DFT results

compound; functional; remark; result
YNi₂(110)/InP(110) junction; r2SCAN+rVV10; this method failed a lab check: work of separation; work of separation 3.16 J/m²
BaZr0.5Ti0.5O3/Ba0.5Sr0.5ZrO3 on Ba0.5Sr0.5ZrO3(001); a dielectric-dependent hybrid + spin-orbit coupling; -; "valence band discontinuity ΔEv (positive if higher in BaZr₀.₅Ti₀.₅O₃) 0.500 eV; calculated band gap Eg of BaZr₀.₅Ti₀.₅O₃ 3.980 eV; calculated band gap Eg of Ba₀.₅Sr₀.₅ZrO₃ 5.496 eV"
cubic CdS(100)/AlGaAs₂(001) [zincblende (100)] heterojunction, lattice match 4; r2SCAN+rVV10; not checked against measurements; "valence band discontinuity ΔEv (positive if higher in CdS) -0.94 eV; conduction band discontinuity ΔEc (positive if higher in CdS) -0.80 eV"
monoclinic ZrO₂(110)/Au(100) junction; r2SCAN+rVV10; "an idealized interface; this method failed its lab check"; "relaxed-ion A/C of the interface 1.2 m²/F; interface contribution to EOT (relaxed ions) 0.4 Å"
P21/m PbTi3O7(100) on Fm-3m LiI(110); r2SCAN+rVV10 with HSE06 band edges; -; "valence band discontinuity ΔEv (positive if higher in PbTi₃O₇) -0.27 eV; conduction band discontinuity ΔEc (positive if higher in PbTi₃O₇) -1.95 eV"
HfSeS/W₀.₅Mo₀.₅Se₂ bilayer; r2SCAN+rVV10; -; "E_bind 15.54 meV Å⁻²; van der Waals gap 3.415 Å; interface dipole 0.048 eV"
C2/c Pd5B2(100) on P-4m2 Ga2AsP(100) [zincblende (110)]; r2SCAN+rVV10; this method failed a lab check: work of separation; work of separation 1.85 J/m²
Fm-3m YSe(100) on I4/mmm In(101); r2SCAN+rVV10; -; "work of separation 1.02 J/m²; smallest cross-interface atomic separation 3.16 Å; work function of YSe minus that of In -1.10 eV"